YMo6Se8 (R-3), (11-20) surface by r2SCAN => E_vac − E_F 5.15 eV
monoclinic Mg₃Au₆In (P2₁/m), (001) face by PBEsol => E_vac − E_F 4.35 eV
tetragonal Ti₂Ge (I4/mcm), (112) face by r2SCAN => E_vac − E_F 3.79 eV
orthorhombic TiCoPt (Cmcm), (010) face by r2SCAN => E_vac − E_F 4.68 eV
V₂CP MAX phase (P6₃/mmc), (101̄2) face by r2SCAN => E_vac − E_F 3.63 eV
monoclinic Mn₅Fe₂ (C2/c), (100) face by r2SCAN => E_vac − E_F 3.50 eV
monoclinic W₁₅MnB₁₆ (C2), (100) face by r2SCAN => E_vac − E_F 4.59 eV
orthorhombic Mg₃NiRh₂ (Cmmm), (010) face by r2SCAN => E_vac − E_F 4.22 eV
rhombohedral Ti₂NbMo₂ (R3̄m), (123̄5) face by r2SCAN => E_vac − E_F 3.73 eV
monoclinic niobium(III) oxide (C2/c), (310) face by r2SCAN => E_vac − E_F 3.80 eV
orthorhombic VMnGa₅ (Cmmm), (110) face by r2SCAN => E_vac − E_F 4.40 eV
monoclinic NpAsTe (P2₁/m), (001) face by r²SCAN+rVV10 => E_vac − E_F 5.22 eV